DFT results

r2SCAN+U predicts that LaCuTa2O7Br (space group P4/mmm) has a heat of formation of -2.84 eV per atom.
r2SCAN+rVV10 gives Na2AuInI6 (space group R3) a heat of formation of -0.79 eV per atom.
DFT-r2SCAN predicts that V3CrC (space group C2/m) has a heat of formation of -0.26 eV per atom.
DFT-r2SCAN predicts that NiIr3 (space group P4/mmm) has a heat of formation of 0.02 eV per atom.
r2SCAN+rVV10 predicts that C14H28N12O10 (space group P-1) has a heat of formation of -0.54 eV per atom.
DFT-r2SCAN predicts that HgPu(PO4)2 (space group C2/m) has a heat of formation of -2.38 eV per atom.
DFT-r2SCAN gives MnAl5 (space group Pmma) a heat of formation of -0.07 eV per atom.
DFT-r2SCAN gives Ti6IrIn (space group Pm-3) a heat of formation of -0.36 eV per atom.
DFT-r2SCAN gives Ca2AsH (space group P4/nmm) a heat of formation of -1.12 eV per atom.
DFT-r2SCAN predicts that Ca5Ru2N6 (space group C2/c) has a heat of formation of -0.71 eV per atom.
r2SCAN+rVV10 predicts that C19H16FN3O (space group P-1) has a heat of formation of -0.08 eV per atom.
DFT-r2SCAN predicts that ordered Hf0.5Zr4.5In (space group P4/mmm) has a heat of formation of -0.18 eV per atom.
DFT-r2SCAN gives Sr3Ni2Al7 (space group R-3m) a heat of formation of -0.34 eV per atom.
r2SCAN+rVV10 gives Pb3Ga2Cl8 (space group C2/m) a heat of formation of -1.16 eV per atom.
DFT-r2SCAN gives Ta5Mo4Rh (space group P4/mmm) a heat of formation of -0.27 eV per atom.
DFT-r2SCAN predicts that Zr2Pd9Sn (space group P4/mmm) has a heat of formation of -0.73 eV per atom.
DFT-r2SCAN predicts that MgRh3B (space group Amm2) has a heat of formation of -0.40 eV per atom.
DFT-r2SCAN predicts that LaTaVGe2 (space group I-4m2) has a heat of formation of -0.57 eV per atom.
DFT-r2SCAN gives Ti2ZnAl3 (space group Cmmm) a heat of formation of -0.43 eV per atom.
r2SCAN+rVV10 predicts that K2CeErSe4 (space group P2/m) has a heat of formation of -2.03 eV per atom.
r2SCAN+rVV10 gives RbYbGaTe3 (space group Cmcm) a heat of formation of -1.16 eV per atom.
r2SCAN+U gives RbCuGaF6 (space group C2) a heat of formation of -2.64 eV per atom.
DFT-r2SCAN gives GaSnF5 (space group Immm) a heat of formation of -2.62 eV per atom.
DFT-r2SCAN predicts that SrCa2F7 (space group Cm) has a heat of formation of -3.76 eV per atom.
DFT-r2SCAN gives AgAu4Bi (space group P6/mmm) a heat of formation of 0.07 eV per atom.
r2SCAN+U+rVV10 predicts that Ni2MnCl6 (space group C2/m) has a heat of formation of -1.23 eV per atom.
DFT-r2SCAN gives ZrTi2Cu2Zn2 (space group C2/m) a heat of formation of -0.15 eV per atom.
DFT-r2SCAN gives RbLiBaF4 (space group Cmcm) a heat of formation of -3.51 eV per atom.
DFT-r2SCAN gives Ra(HF2)2 (space group Fddd) a heat of formation of -2.74 eV per atom.
DFT-r2SCAN gives L21 Pd2ZrSn a heat of formation of -0.75 eV per atom.
DFT-r2SCAN gives Sr3Sn2S7 (space group Pbam) a heat of formation of -1.48 eV per atom.
r2SCAN+rVV10 predicts that Cd(NH3)2F2 (space group C2/m) has a heat of formation of -0.99 eV per atom.